At the rev-vdW-DF2 level, a neutral Si-site vacancy in Ge11Si (space group C2, monoclinic) (48-atom cell) shows a calculated gap between filled and empty levels of 0.000 eV.

At the HSE06 level, Mn replacing Fe (site 2 of 3) in Li4NbFe3O12 (space group P2, monoclinic) (1 in 6) (remark: not the ground state) shows a calculated gap between filled and empty levels of 0.429 eV, a net spin moment of the cell of 19 μB and a largest spin moment on one atom of 2.918 μB.

At the HSE06 level, Sn replacing In in NaAg2InCl6 (space group R3, rhombohedral) (1 in 4) shows a calculated gap between filled and empty levels of 0.906 eV, a net spin moment of the cell of 1 μB and a largest spin moment on one atom of 0.300 μB.

At the LDA level, a neutral Sb-site vacancy (site 1 of 5) in Ga6PSb5 (space group P3m1, trigonal) (36-atom cell) shows a calculated gap between filled and empty levels of 0.000 eV.

According to N12-SX, La2CoNiO6 (space group R-3, rhombohedral) has a calculated gap between filled and empty levels of 0.000 eV and a largest spin moment on one atom of 1.046 μB.

According to r2SCAN+D4, As substituting for Te (site 1 of 4) in Cd7Se3Te4 (space group R3m) (1 in 12) has a calculated gap between filled and empty levels of 0.000 eV.

At the mTASK level, Ir replacing Ru in B20 ruthenium monosilicide (25% Ir) (remark: doubtful: the moment doesn't fit the electron count, so bands are partly filled on this k-mesh) shows a calculated gap between filled and empty levels of 0.000 eV.

At the RS-DDH level, a neutral H interstitial defect in ordered Cd0.375Zn0.625Se (space group Pmm2, orthorhombic) (32-atom cell) shows a calculated gap between filled and empty levels of 0.000 eV.

At the sX-LDA level, BiInMn2O6 (space group R3) shows a calculated gap between filled and empty levels of 0.565 eV and a largest spin moment on one atom of 4.569 μB.

According to HSE06+D3(BJ), a neutral native I interstitial in elemental iodine (space group Cmcm, orthorhombic) (32-atom cell) has a calculated gap between filled and empty levels of 0.000 eV.

At the PBEsol level, N substituting for Ge in GeSi5 (space group Pmn21) (1 in 4) shows a calculated gap between filled and empty levels of 0.000 eV.

According to r2SCAN+rVV10, Ti substituting for Ga in AgCd2GaS4 (space group Pmn21) (1 in 4) has a calculated gap between filled and empty levels of 0.212 eV.

At the LDA level, Na2AuSb (space group Cmcm) shows a calculated gap between filled and empty levels of 0.181 eV.

According to r2SCAN-L, a neutral Pd interstitial in Ti2Pd2InSb (space group Fdd2) (24-atom cell) has a calculated gap between filled and empty levels of 0.166 eV.

At the DD-PBE0 level, a neutral Cl vacancy (site 2 of 3) in TlZnCl3 (space group Cc) (30-atom cell) shows a calculated gap between filled and empty levels of 2.839 eV, a net spin moment of the cell of 1 μB and a largest spin moment on one atom of 0.204 μB.

At the r2SCAN level, Fe replacing Al in chalcopyrite silver aluminum ditelluride (25% Fe) shows a calculated gap between filled and empty levels of 0.302 eV.

At the DD-r2SCANH level, I replacing S (site 2 of 3) in Sr2SiS4 (space group P21/m, monoclinic) (1 in 16) shows a calculated gap between filled and empty levels of 2.445 eV, a net spin moment of the cell of 1 μB and a largest spin moment on one atom of 0.239 μB.

According to HSE06, Bi replacing Pb (site 2 of 4) in Pb4Sn3S7 (space group R3m, rhombohedral) (6.25% Bi) has a calculated gap between filled and empty levels of 0.000 eV.

According to TM, Be replacing Al in Ga3AlPAs3 (space group Pc, monoclinic) (1 in 4) has a calculated gap between filled and empty levels of 0.000 eV.

According to HSE06, Ge replacing S (site 1 of 2) in 4H-zinc(II) sulfide (1 in 16) has a calculated gap between filled and empty levels of 0.000 eV.

At the PBEsol level, Ca3AsP2 (space group P-62m, hexagonal) shows a calculated gap between filled and empty levels of 0.199 eV.

According to HSE06, CuInAl4O8 (space group F-43m, cubic) has a calculated gap between filled and empty levels of 1.630 eV.

At the LDA level, Ga6AlSb7 (space group R3) shows a calculated gap between filled and empty levels of 0.039 eV.

According to PBEsol, a neutral native Sb interstitial in CsKSb3 (space group Fmmm, orthorhombic) (30-atom cell) has a calculated gap between filled and empty levels of 0.000 eV.